formula  theory  conduction-band effective mass parallel to the ab plane [m0]  electron effective mass along c [m0]
Ruddlesden–Popper Cs3Cd2Cl7  r2SCAN+rVV10  0.36  1.7